Simulation summary

Crystal & Space group & Case & Method & Result \\
\hline
Y3Zn9Al2 & C2/m & - & r2SCAN & unit cell dimension a 13.30 angstrom; lattice constant b 9.308 angstrom; c 4.226 angstrom \\
CaTi₂Ga₄ & I4/mmm & - & r2SCAN & unit cell dimension a 6.850 angstrom; c 5.292 angstrom; D_calc 5.548 g cm⁻³; ⟨d_NN⟩ 2.732 angstrom; separation of the closest pair of atoms 2.646 angstrom \\
ScAg₂Zn & P4mm & - & r2SCAN & unit cell dimension a 3.323 angstrom; c 6.427 angstrom; D_calc 7.628 g cm⁻³; ⟨d_NN⟩ 2.801 angstrom; separation of the closest pair of atoms 2.715 angstrom \\
HgZn₅S₄Te₂ & R3 & Cl-on-S substitution (Cl(S)) (site 1 of 2), sublattice concentration 1/8 & r2SCAN & unit cell dimension a 7.073 angstrom; c 20.06 angstrom; ⟨d⟩ from the doped site to its 4 NNs 2.680 angstrom; relative change in volume per atom 2.915 % \\
V₄AuC₃ & P6₃/mmc & - & r2SCAN & unit cell dimension a 2.920 angstrom; c 23.06 angstrom \\
Fe₁₁Si₅ & Pm3̄m & Li-on-Fe substitution (Li(Fe)) (next to 8 Fe), sublattice concentration 1/22 & r2SCAN & unit cell dimension a 5.511 angstrom; ⟨d⟩ from the doped site to its 8 NNs 2.417 angstrom; relative change in volume per atom -1.335 % \\
monoclinic Ga2S3 & Cc & As substituting for S (site 1 of 3), 1 in 24 & HSE06 & unit cell dimension a 11.31 angstrom; lattice constant b 6.555 angstrom; c 7.122 angstrom; ⟨d⟩ from the doped site to its 3 NNs 2.438 angstrom; relative change in volume per atom 1.120 % \\
BeZnS₂ & Cm & - & HSE06 & unit cell dimension a 12.00 angstrom; lattice constant b 3.614 angstrom; c 6.335 angstrom; D_calc 3.396 g cm⁻³; ⟨d_NN⟩ 2.165 angstrom; conventional-cell β 99.48 ° \\
pyrochlore-type scandium disilicate & - & Cd-on-Sc substitution (Cd(Sc)), sublattice concentration 1/8 & r2SCAN & unit cell dimension a 9.338 angstrom; ⟨d⟩ from the doped site to its 2 NNs 2.138 angstrom; relative change in volume per atom 1.220 % \\
In₂Al₅As₇ & R3m & - & r2SCAN & unit cell dimension a 4.098 angstrom; c 70.43 angstrom \\
InGa₃Se₃S & - & two-dimensional crystal & r2SCAN & unit cell dimension a 3.785 angstrom; lattice constant b 6.568 angstrom; vertical height h between the lowest and highest atoms 5.070 angstrom \\
ZrTiSe₂Te₂ & - & As-on-Te substitution (As(Te)) (site 4 of 4) in a sheet, sublattice concentration 1/12 & r2SCAN & unit cell dimension a 3.765 angstrom; lattice constant b 13.15 angstrom; vertical height h between the lowest and highest atoms 3.724 angstrom; ⟨d⟩ from the doped site to its 3 NNs 2.555 angstrom; relative change in area per atom -0.624 % \\